Computed values

zinc-blende beryllium selenide (F-43m, no. 216) by r2SCAN meta-GGA -> shear modulus 57 GPa, Young's modulus 138 GPa
orthorhombic RbAgFeF6 (Pnma, no. 62) by r2SCAN+U -> shear modulus 28 GPa, Young's modulus 74 GPa
trigonal C3HBN (P-3m1, no. 164) by r2SCAN+rVV10 -> shear modulus 103 GPa, Young's modulus 248 GPa
orthorhombic MgRu6Si5 (Immm, no. 71) by r2SCAN meta-GGA -> shear modulus 124 GPa, Young's modulus 319 GPa
rhombohedral AsI3 (R-3) by r2SCAN meta-GGA -> shear modulus 4 GPa, Young's modulus 10 GPa
Ga2TeSe2 (Cc) by r2SCAN+rVV10 -> shear modulus 24 GPa, Young's modulus 59 GPa
orthorhombic MnGe2 (Pmmm, no. 47) by r2SCAN meta-GGA -> shear modulus 48 GPa, Young's modulus 120 GPa
cubic Pb7SnTe8 (Fm-3m, no. 225) by r2SCAN+rVV10 -> shear modulus 28 GPa, Young's modulus 70 GPa
SmCr2Si2 (I4/mmm) by r2SCAN meta-GGA -> shear modulus 71 GPa, Young's modulus 173 GPa
orthorhombic Th2IrS (Cmcm, no. 63) by r2SCAN meta-GGA -> shear modulus 37 GPa, Young's modulus 100 GPa
tetragonal Mn2RhGe (P4/mmm, no. 123) by r2SCAN meta-GGA -> shear modulus 45 GPa, Young's modulus 121 GPa
cubic Pd3Pb (Pm-3m, no. 221) by r2SCAN meta-GGA -> shear modulus 50 GPa, Young's modulus 134 GPa
cubic Fr2CsScF6 (Fm-3m, no. 225) by r2SCAN meta-GGA -> shear modulus 10 GPa, Young's modulus 27 GPa
B3 lithium chloride by r2SCAN+rVV10 -> shear modulus 9 GPa, Young's modulus 24 GPa [measured: LiCl (NaCl structure, Fm-3m): Young's modulus 47.97 GPa (polycrystal, 298 K, Voigt-Reuss-Hill average of single-crystal constants, from single-crystal elastic constants); LiCl (rock salt, Fm-3m): shear modulus 20.04 GPa (300 K, Hill average of measured single-crystal constants, ultrasonic pulse)]
trigonal HfTa2Co9 (P-3m1, no. 164) by r2SCAN meta-GGA -> shear modulus 69 GPa, Young's modulus 189 GPa
CoRhGe (Pnma) by DFT (PBEsol) -> shear modulus 72 GPa, Young's modulus 195 GPa